EAM (force field) predicts that AgCo (space group P6_3/mmc) has a bulk modulus of 149 GPa.
DFT-PBE predicts that a sheet of NbMoSe4 (space group Cm) (2 layers) has an electronic density of states near the Fermi level (within about 0.2 eV) of 0.629 states/eV per atom.
PBE+U predicts that the (100) facet of VTiO4 (space group Pmn2_1) (slab thickness = 7.4 Å) has a maximum atom-resolved spin moment of 1.495 μB.
PBE+D3(BJ) gives a sheet of B4N3P (space group R-3m) (5-layer stack) (remark: doubtful) an ionisation energy of 5.76 eV.